{"compound": "Ir2VTaO8", "space_group": "Immm", "system": "-1% biaxial strain in the (001) plane", "method": "N12", "average DOS within approximately ±0.4 eV of the Fermi level [states/eV per atom]": 0.481, "highest spin magnetic moment among all atomic sites [μ_B]": 0.000}
{"compound": "Pd2CaGeAs", "space_group": "Fmm2", "method": "SCAN", "average DOS within approximately ±0.4 eV of the Fermi level [states/eV per atom]": 0.452}
{"compound": "rock salt aluminum arsenide", "method": "DFT-PBEsol", "average DOS within approximately ±0.4 eV of the Fermi level [states/eV per atom]": 0.377}
{"compound": "Co3Ti2Sc", "space_group": "P4/mmm", "method": "r2SCAN+rVV10", "average DOS within approximately ±0.4 eV of the Fermi level [states/eV per atom]": 0.901}
{"compound": "WSbO4", "space_group": "Pnc2", "method": "DFT-PBEsol", "average DOS within approximately ±0.4 eV of the Fermi level [states/eV per atom]": 0.337, "highest zone-center phonon frequency of the computed cell [1/cm]": 927.0}
{"compound": "Mg3CaGe8", "space_group": "R-3m", "method": "vdW-DF2", "average DOS within approximately ±0.4 eV of the Fermi level [states/eV per atom]": 0.261}
{"compound": "Sn3Zn2LiTi6", "space_group": "C2/m", "method": "DFT-PBEsol", "average DOS within approximately ±0.4 eV of the Fermi level [states/eV per atom]": 0.886, "Hill shear modulus [GPa]": 59.79, "VRH-averaged elastic modulus E [GPa]": 151.8, "highest zone-center phonon frequency of the computed cell [1/cm]": 442.6, "energy relative to the composition-weighted average of Ti2ZnSn and Ti2LiSn in their P4/mmm forms [meV per atom]": -4.874, "ν (Hill average)": 0.270}
{"compound": "Ga3Ba2Si", "space_group": "P6/mmm", "method": "optPBE-vdW", "average DOS within approximately ±0.4 eV of the Fermi level [states/eV per atom]": 0.493}
{"compound": "InPt2F8", "space_group": "C2/m", "method": "vdW-DF-cx", "average DOS within approximately ±0.4 eV of the Fermi level [states/eV per atom]": 0.255}
{"compound": "CaInPd2", "space_group": "P4/mmm", "method": "DFT-PBEsol", "average DOS within approximately ±0.4 eV of the Fermi level [states/eV per atom]": 0.353, "highest zone-center phonon frequency of the computed cell [1/cm]": 260.1, "energy relative to the composition-weighted average of CaPd and InPd in their Pm-3m forms [meV per atom]": -56.66}
{"compound": "copper gallium telluride", "space_group": "Cm", "method": "hybrid DFT (HSE06)", "average DOS within approximately ±0.4 eV of the Fermi level [states/eV per atom]": 0.075}
{"compound": "niobium tetrafluoride", "space_group": "I4/mmm", "method": "rSCAN", "average DOS within approximately ±0.4 eV of the Fermi level [states/eV per atom]": 0.482}
{"compound": "Pd2Cd5Au", "space_group": "Cmmm", "method": "DFT (r2SCAN)", "average DOS within approximately ±0.4 eV of the Fermi level [states/eV per atom]": 0.315, "highest zone-center phonon frequency of the computed cell [1/cm]": 170.2}
{"compound": "alpha-tantalum metal", "method": "SCAN", "average DOS within approximately ±0.4 eV of the Fermi level [states/eV per atom]": 1.289}
{"compound": "AlWNbTi", "space_group": "I4/mmm", "method": "rMS-RPBEl", "average DOS within approximately ±0.4 eV of the Fermi level [states/eV per atom]": 0.593, "energy relative to the composition-weighted average of Ti2WAl and Nb2WAl in their P4/mmm forms [meV per atom]": -23.98}
{"compound": "ReWSe3Te", "space_group": "P3m1", "method": "DFT (LDA)", "average DOS within approximately ±0.4 eV of the Fermi level [states/eV per atom]": 0.487, "highest spin magnetic moment among all atomic sites [μ_B]": 0.008}
{"compound": "PtNiZn2Y2Ge4", "space_group": "C222", "method": "r2SCAN+rVV10", "average DOS within approximately ±0.4 eV of the Fermi level [states/eV per atom]": 0.215, "energy relative to the composition-weighted average of YZnNiGe2 and YZnPtGe2 in their I-4m2 forms [meV per atom]": -5.149}
{"compound": "PdIn", "space_group": "Pm-3m", "method": "DFT (r2SCAN)", "average DOS within approximately ±0.4 eV of the Fermi level [states/eV per atom]": 0.321, "Hill shear modulus [GPa]": 33.69, "VRH-averaged elastic modulus E [GPa]": 93.20, "elastic tensor component C11 [GPa]": 153.9, "elastic tensor component C12 [GPa]": 122.4, "elastic tensor component C44 [GPa]": 55.71}
{"compound": "Pd2Nb", "space_group": "C2/m", "method": "DFT-PBEsol", "average DOS within approximately ±0.4 eV of the Fermi level [states/eV per atom]": 0.628}
{"compound": "Au4Mn", "space_group": "C2/m", "method": "BEEF-vdW", "remark": "not the ground state", "average DOS within approximately ±0.4 eV of the Fermi level [states/eV per atom]": 0.380, "highest spin magnetic moment among all atomic sites [μ_B]": 4.135, "experiment": "Au4Mn (I4/m): ordered moment = 4.15 μB (for Mn)"}
{"compound": "HfZr3Ga4Sb4", "space_group": "I4mm", "method": "DFT (r2SCAN)", "average DOS within approximately ±0.4 eV of the Fermi level [states/eV per atom]": 0.603}
{"compound": "AuZn", "space_group": "Pmma", "system": "on the lattice of AuAg", "method": "PBEsol+D3(BJ)", "average DOS within approximately ±0.4 eV of the Fermi level [states/eV per atom]": 0.305}
{"compound": "Ta3C2P", "space_group": "P6_3/mmc", "system": "on the lattice of Zr3C2P", "method": "DFT-PBEsol", "average DOS within approximately ±0.4 eV of the Fermi level [states/eV per atom]": 0.506}
{"compound": "V4S5Te3", "space_group": "P3m1", "method": "r2SCAN+SOC", "average DOS within approximately ±0.4 eV of the Fermi level [states/eV per atom]": 0.646, "highest spin magnetic moment among all atomic sites [μ_B]": 1.446, "magnitude of the largest atomic orbital magnetic moment [μ_B]": 0.042}